Computed values

compound & case & theory & remark & result \\
\hline
β-Si3N4(0001) with 6.0 NH2 and 6.0 NH per nm² & etch step (*N)2(*NH)SiF + HF(g) → (*N)2SiF2···*NH2 (HF adding across the Si-N back bond (to *NH); biaxially strained by +2%), 1.56 nm² cell & transition-state theory on HSE06-D3(BJ)//r²SCAN+rVV10 with a CCSD(T) cluster correction & r2SCAN+rVV10 missed its lab check on barriers; a higher saddle may lie on the way & base-10 logarithm of the first-order rate constant in s⁻¹ for reaction of the adsorbed reactant at 25 °C -13.8; base-10 logarithm of the first-order rate constant in s⁻¹ for reaction of the adsorbed reactant at 250 °C -2.5; base-10 logarithm of the first-order rate constant in s⁻¹ for reaction of the adsorbed reactant at 600 °C 3.4 \\
α-cristobalite SiO₂(101) with 4.9 × 10¹⁴ NH₂ cm⁻² & etch step (*O)3Si(NH2) + HF(g) + HF(g) → (*O)2SiF(NH2) + *OH + HF(g) (HF breaking the Si-O back bond, with a second HF as the proton's relay), cell area 1.63 nm² & transition-state theory on HSE06-D3(BJ)//r²SCAN+rVV10 with a ωB97M-V cluster correction & r2SCAN+rVV10 missed its lab check on barriers; a higher saddle may lie on the way; the products lie above the transition state; the surface is metastable, as it has a lower form & base-10 logarithm of the first-order rate constant in s⁻¹ for reaction of the adsorbed reactant at 25 °C -14.1; base-10 logarithm of the first-order rate constant in s⁻¹ for reaction of the adsorbed reactant at 250 °C -2.8; base-10 logarithm of the first-order rate constant in s⁻¹ for reaction of the adsorbed reactant at 600 °C 3.2 \\
otherwise H-covered Ge(110) & reaction GeCl3* + H* → GeCl2* + HCl(g) (elimination from an adsorbed fragment; the group's Cl leaves with the other site's H) at two bonded surface atoms (Ge-GeCl3 and Ge-H), 1.36 nm² cell & transition-state theory on HSE06-D3(BJ)//r²SCAN+rVV10 with a ωB97M-V cluster correction & not checked against measurements; the products lie above the transition state & log₁₀ of the first-order rate constant for barrier crossing at 300 °C, in s⁻¹ -4.8; log₁₀ of the first-order rate constant for barrier crossing at 400 °C, in s⁻¹ -2.0; log₁₀ of the first-order rate constant for barrier crossing at 500 °C, in s⁻¹ 0.0 \\